Calculated properties

Ta(110) with 25% of its top-layer atoms replaced by Sb by r²SCAN+rVV10 (remark: the added element's arrangement is assumed) → ε_d (surface-layer Ta, E_F = 0) 1.04 eV